At the rev-vdW-DF2 level, CH$_{3}$N(C)CH$_{2}$ on Ni-terminated δ-Ni$_{2}$Si(100), indexed with b < a < c shows a d(C_ads–Ni_surf), shortest of 1.85 Å, a d(C_ads–Si_surf), shortest of 2.35 Å, a longest C-N bond length in the adsorbate of 1.46 Å and a longest C-H bond length in the adsorbate of 1.11 Å.

At the rev-vdW-DF2 level, CCHCHC_ads on nickel (111) shows a d(C_ads–Ni_surf), shortest of 1.80 Å, a longest C-C bond length in the adsorbate of 1.46 Å and a C–H bond length in the adsorbate of 1.09 Å.

At the rev-vdW-DF2 level, CHCCHCC on the Al/Ni-terminated (110) surface of NiAl shows a d(C_ads–Ni_surf), shortest of 1.89 Å, a d(C_ads–Al_surf), shortest of 2.04 Å, a longest C-C bond length in the adsorbate of 1.42 Å and a C–H bond length in the adsorbate of 1.10 Å.

At the rev-vdW-DF2 level, CH3CH(CH2)NC(CH2)NC(CH3)CH3 adsorbed on Ni/Si-terminated NiSi(111) (remark: the surface itself rearranges) shows a d(C_ads–Ni_surf), shortest of 2.16 Å, a d(N_ads–Si_surf), shortest of 1.81 Å, a d(C_ads–Si_surf), shortest of 1.92 Å, a longest C-C bond length in the adsorbate of 1.55 Å and a longest C-N bond length in the adsorbate of 1.50 Å.